Q: What does r²SCAN give for Ti2VW (space group Fm-3m, cubic)?
A: The shear modulus is 24 GPa and the Young's modulus is 69 GPa.